{"formula": "CuGa2AsS2", "sg": "I-4m2", "xc": "r²SCAN+rVV10", "volume [Å³ per atom]": 19.7}
{"formula": "trigonal Ti6O2N", "sg": "P-31m, no. 162", "xc": "r2SCAN", "volume [Å³ per atom]": 12.1}